DFT results

hexagonal EuAgBi (P63/mmc, No. 194) by r2SCAN+rVV10 → ρλ product along the least favorable axis 127 ×10⁻¹⁶ Ω m², spin polarization of the current 96 %
monoclinic Ti2V2C3 (C2/m, No. 12) by r2SCAN → ρλ product along the least favorable axis 25.5 ×10⁻¹⁶ Ω m²